[r2SCAN] ScInAlN3 in P3m1, +2.4% uniaxial strain along [0001]: calculated lowest direct bandgap = 1.214 eV
[PBEsol] ThZrTiO6 in Cm, +1.6% uniaxial strain along [100], other dimensions held: calculated Eg = 3.24 eV
[rVV10] MnGeO4 in C2/m: bulk modulus B0 = 75 GPa
[OFR2] WCo₂Pt in I4̄m2, tetragonal, spin-restricted (remark: doubtful: it includes the strain energy of another functional's geometry): total energy with respect to the ferromagnetically initialised solution = 67.15 meV per Co atom
[rigid-ion Morse (force field)] MgZnO2 in P3m1: energy relative to the Cm phase = 0.410 meV per atom
[HSE06] TaNb₃Pd₂Si₄ in Cm, monoclinic: density of electronic states g(E) within roughly 0.2 eV on either side of the Fermi level = 0.223 states/eV per atom
[mBJ] YScCu2Te4 in P2/m: electron band mass = 0.40 mₑ
[r2SCAN] Y₄Zn₃In in R3̄m, rhombohedral, biaxially strained by -2% in the (112̄0) plane: average volume per atom = 23.0 Å3/atom